HSE06 gives a (100)-oriented surface of Pb$_3$Sn$_2$S$_4$Se (I4mm, tetragonal) (4.2 Å film) a VBM depth below vacuum of 5.15 eV.
LDA predicts that the (110) surface of Pb2Sn4S3Se3 (P2/m) (7.2 Å film) has a VBM depth below vacuum of 5.08 eV.
HSEsol gives Bi substituting for Te in a sheet of MoSeTe (1 in 12) a VBM depth below vacuum of 5.34 eV.
r2SCAN gives the (11-20) surface of SrIrGaO6 (P312) (5.1 Å film) a VBM depth below vacuum of 6.29 eV.